Calculations on a single Rh adatom at a close-packed step on vicinal Pt(100) with r2SCAN+rVV10 (remark: this method missed its lab check on metal adatoms; the program warned about an electronic state; functionals disagree on its spin) yield an energy change on adsorbing a free atom at the step's foot (negative if bound) of -5.241 eV.
Calculations on a free-standing 3.01 nm thick (0001) film of Ti (space group P63/mmc) (13 atomic layers, 300 K, current along [11-20]) with RPBE on rescaled r2SCAN geometries (remark: not checked against measurements; functionals differ widely on its moments) yield a ballistic conductance per width G/W at -0.2 eV relative to the Fermi level of 22.5 G₀/nm, a ballistic conductance per width G/W at -0.1 eV relative to the Fermi level of 21.8 G₀/nm, a ballistic conductance per width G/W at +0.1 eV relative to the Fermi level of 29.8 G₀/nm and a ballistic conductance per width G/W at +0.2 eV relative to the Fermi level of 39.8 G₀/nm.
Calculations on CaNiIn4 (space group Cmcm) ((111) top surface, current in that plane and perpendicular to [10-1], single crystal with fully diffuse surfaces) with r2SCAN + a Boltzmann size-effect model (remark: not checked against measurements; its bulk resistivity comes from a calculation that missed its lab check) yield a thin-film resistivity at 295 K and 5 nm thickness of 41.4 μΩ cm, a thin-film resistivity at 295 K and 10 nm thickness of 31.4 μΩ cm and a thin-film resistivity at 295 K and 20 nm thickness of 25.9 μΩ cm.
Calculations on one S atom on free-standing graphene with a divacancy whose 4 rim atoms are replaced by N with RPBE-D3(0) on r2SCAN+rVV10 geometries (remark: barely checked against measurements) yield a binding energy E$_b$ at the lowest-energy site (with respect to the isolated atom, positive for binding) of 1.55 eV and an energy relative to an adatom on the pristine sheet, at its deepest site of -0.94 eV.